Computed values

Crystal & Symmetry & System & Functional & Result \\
\hline
B2 IrAl & Pm-3m, cubic & (110)-oriented surface, outermost layer IrAl, subsurface IrAl & DFT-r2SCAN & displacement of surface aluminum atoms away from the middle of the slab 0.13 Å; displacement of surface iridium atoms away from the middle of the slab -0.10 Å \\
K$_{6}$Na$_{3}$AlSb$_{4}$ & P6$_{3}$/mmc, hexagonal & (0001)-oriented surface, outermost layer half a layer of K, subsurface Na$_{3}$AlSb$_{3}$, from the bulk band edges & DFT-HSE06 & CBM depth below vacuum 1.4 eV \\